Sc6PSe2S3 (C2/m)
functional: DFT (r2SCAN)
worst-axis resistivity scaling figure of merit ρ_0 × λ: 30.1 ×10⁻¹⁶ Ω m²

LaScZn3 (Cmcm)
functional: DFT (r2SCAN)
worst-axis resistivity scaling figure of merit ρ_0 × λ: 28.4 ×10⁻¹⁶ Ω m²
transport spin polarization P_t: 1 %

Sr2LaPt4Sn3 (P-4m2)
functional: DFT (r2SCAN)
worst-axis resistivity scaling figure of merit ρ_0 × λ: 45.4 ×10⁻¹⁶ Ω m²

CoRhSe4 (P21/c)
functional: DFT (r2SCAN)
worst-axis resistivity scaling figure of merit ρ_0 × λ: 66.2 ×10⁻¹⁶ Ω m²
transport spin polarization P_t: 50 %